Calculations on V_Ge^{×} (site 2 of 6) in Ge3C (P3m1) (Ge-rich case, periodic cell with 32 atoms) with PET-OMat-S (machine-learned potential) yield an energy of formation of 0.14 eV.

Calculations on V_Si^{×} in willemite-II Si3N4 (Si-rich case, periodic cell with 28 atoms) with MACE-MPA-0 (machine-learned potential) yield an energy of formation of 10.91 eV.

With PBEsol, we obtain for V_W^{×} in W2MoN3 (P-6m2) (24 atoms per supercell, pure elements as reference) (remark: doubtful: it includes the strain energy of another functional's geometry) an energy of formation of -1.29 eV.

Calculations on Cs_Ag^{×} in CsAgO (I4/mmm) (36 atoms per supercell, pure elements as reference) with r²SCAN yield an energy of formation of -0.27 eV.

Calculations on H_i^{×} in Ga4TeSe3 (P3m1) (32 atoms per supercell, pure elements as reference) with PBE+D3 (remark: doubtful: it includes the strain energy of another functional's geometry) yield an energy of formation of 1.25 eV.

Calculations on V_N^{×} in TaMoCN (P3m1) (36 atoms per supercell, pure elements as reference) with SevenNet-l3i5 (machine-learned potential) yield an energy of formation of 1.53 eV.

With MACE-MPA-0 (machine-learned potential), we obtain for a neutral O vacancy (next to 1 Nb) in K2TaNbO6 (P4mm) (30-atom cell, from the pure elements) an energy of formation of 4.95 eV.

With PBE, we obtain for a neutral P vacancy (site 2 of 2) in In2PAs (P3m1) (32-atom cell, from the pure elements) (remark: doubtful) an energy of formation of 2.27 eV.

Calculations on V_N^{×} (site 1 of 2) in beta-Ge3N4 (P6_3/m) (N-rich case, periodic cell with 28 atoms) with r²SCAN (remark: doubtful: it includes the strain energy of another functional's geometry) yield an energy of formation of 3.20 eV.

Calculations on Br_I^{×} in CsGeBr2I (Pm) (30 atoms per supercell, pure elements as reference) with PBE (remark: doubtful: it includes the strain energy of another functional's geometry) yield an energy of formation of -0.62 eV.

Calculations on N_i^{×} in Bi6Te5Se (P3m1) (36 atoms per supercell, pure elements as reference) with MACE-MPA-0+D3(BJ) (machine-learned potential) yield an energy of formation of 2.10 eV.

With PET-OMat-S (machine-learned potential), we obtain for V_Sn^{×} in SnCdSeTe (R3m) (28 atoms per supercell, pure elements as reference) an energy of formation of 0.71 eV.

Calculations on O_i^{×} in YScAlN3 (C2/m) (36 atoms per supercell, pure elements as reference) with PBE yield an energy of formation of -0.05 eV.

Calculations on a neutral C-on-Si antisite (site 2 of 2) in TiSiC2 (P3m1) (32-atom cell, from the pure elements) with LDA (remark: doubtful: it includes the strain energy of another functional's geometry) yield an energy of formation of 5.12 eV.

With PBE, we obtain for F_i^{×} in GaAs (I-4m2) (in-plane strain: +1% biaxial, plane: (001), cell size: 32 atoms, μ_As at the As-rich limit) (remark: doubtful) an energy of formation of -0.96 eV.

With PET-OMat-S+D3(BJ) (machine-learned potential), we obtain for H_i^{×} in AlBNP (P3m1) (36 atoms per supercell, pure elements as reference) an energy of formation of -0.83 eV.